formula  symmetry  case  functional  remark  total arsenic spin population [electrons]  total gallium spin population [electrons]
zinc-blende gallium monoarsenide  F-43m  As-on-Ga antisite neighboring a Ga-on-As antisite (AsGa–GaAs), q = +1, S = 1/2, approximate Cs symmetry  DD-PBE0 on HSE06 geometries  probably depends on the cell's size; sensitive to the k-mesh  0.48  0.52